Computed values

CaF2-type platinum dialuminide; SevenNet-0 (machine-learned potential); aggregate compressional wave velocity V_P: 4.540 km s⁻¹; isotropic aggregate V_S: 1.880 km s⁻¹; Debye temperature from elastic constants: 243.8 K